We ran r²SCAN on Si₃N₄ [P6₃/m] (β-Si₃N₄ type, strained along the (10-10) normal, no transverse cell relaxation) and found that its Si-N bond length (most elongated bond of this type) under a tensile strain of 0% is 1.734 angstrom, its Si-N bond length (most elongated bond of this type) under a tensile strain of 1.2% is 1.745 angstrom, its Si-N bond length (most elongated bond of this type) under a tensile strain of 3% is 1.764 angstrom, its Si-N bond length (most elongated bond of this type) under a tensile strain of 6% is 1.798 angstrom, its Si-N bond length (most elongated bond of this type) under a tensile strain of 9% is 1.838 angstrom and its Si-N bond length (most elongated bond of this type) under a tensile strain of 12% is 1.887 angstrom.